chalcopyrite AgTlSe$_2$
functional: DFT (PBEsol)
remark: without LO-TO splitting
highest-frequency Γ mode without LO–TO splitting: 177 cm⁻¹